When barium titanium lead oxide (Ba$_{2}$TiPbO$_{6}$) (P4/mmm, no. 123) is calculated with MACE-MPA-0 (machine-learned potential) (remark: without LO-TO splitting), the highest zone-center phonon is 643 cm⁻¹. We ran PBE on Ru2Rh (C2/c) and found that its density of states within about 0.2 eV of the Fermi level is 0.933 states/eV per atom, its Drude plasma energy (mean over directions) is 6.117 eV and its resistivity times mean free path, ρλ (mean over directions) is 6.706 10⁻¹⁶ Ω m².